First-principles data

[DFT-r2SCAN] brannerite-type MnV₂O₆ [#12]: ΔE_f = -2.46 eV per atom; vs experiment: formation enthalpy = -477.9 kcal/mol (powder, 298.15 K, from the elements, solution calorimetry)
[r²SCAN+rVV10] MnCo [Pm-3m]: compression modulus = 214 GPa
[DFT-r2SCAN] Y₃ScO [#221]: highest magnetic moment on any atom = 0.84 μB, μ_0M = 0.00 T, absolute spin polarisation at the Fermi level = 0.00 %, min(E_non-FM) − E_FM = -62 meV per magnetic atom
[DD-r²SCANH] NH₄(HF)₃F [#161]: E_g^dir − E_g (DD-r2SCANH) = 0.03 eV